Calculated properties

Calculations on LiTl2AlF6 (Fm-3m) with hybrid DFT (HSE06) yield a calculated bandgap energy of 5.45 eV.
Calculations on IrNi (I4_1/amd, tetragonal) with DFT (PBE) yield a density of 16.40 g/cm^3, a formation energy ΔE_cp relative to the most competing phases of -37 meV atom⁻¹, a cohesive energy E_c of 6.08 eV atom⁻¹ and a density of states at the Fermi energy of 1.14 per eV per atom.